PbSiCSn in Cm; r2SCAN; mean distance from Pb to its 4 nearest neighbours: 2.983 Å
Pb2HfSi3N8 in Pm, monoclinic; PBE; mean distance from Pb to its 4 nearest neighbours: 2.166 Å; mean distance from Hf to its 4 nearest neighbours: 2.049 Å
Pb3Ge8Si3 in Cm, monoclinic; PBE; mean distance from Pb to its 4 nearest neighbours: 2.818 Å
Pb3Si3N8 in C2, monoclinic; PBEsol; mean distance from Pb to its 4 nearest neighbours: 2.139 Å
PbSnSi3Ge5 in P1, triclinic; r2SCAN; mean distance from Pb to its 4 nearest neighbours: 2.698 Å